Ti₇Ni₆ (space group R3̄m) (under biaxial strain of +1.5% in the (0001) plane, other dimensions fixed) was studied in r2SCAN, where its density of states within about 0.4 eV of the Fermi energy equals 1.201 states/eV per atom, its energy relative to the unstrained structure equals 7.370 meV atom⁻¹ and its average in-plane stress (tensile positive) equals 5.434 GPa. Mg₄La₂PtCd (space group Amm2) was studied in LDA, where its ΔHf equals -0.43 eV/atom. Within OFR2, Ba₂ScAl₃O₈ (space group P3) is found to have a ΔHf of -3.12 eV/atom. Within PBEsol+DMFT, DyRu₂BP (space group Cmcm) is found to have a largest screened d-shell local moment in the paramagnetic phase of 0.065 μB, a maximum equal-time d-shell moment of 1.486 μB and an effective mass enhancement of 1.105. Within PBEsol, TiPd2 (space group I4/mmm) (at 10 GPa) is found to have an average volume per atom of 14.2 A^3/atom. Within PBEsol, Ti4SnSiN2 (space group P-6m2) is found to have a lowest optical-branch frequency at the BZ center (negative for an imaginary mode) of 86.10 1/cm. NaBa₃Ta₂O₉ (space group P3̄m1) (+5.4% [11̄00]/[112̄0] shear strain) was studied in r2SCAN, where its ⟨dNN⟩ equals 2.156 Å, its shortest bond length from Na to its first coordination sphere equals 2.218 Å and its d_max from Na to its first coordination shell equals 2.325 Å. Pb₄SbAsBr₂ (space group I4̄m2) (+4.5% (001) biaxial strain) was studied in MS0, where its average volume per atom equals 34.6 A^3/atom.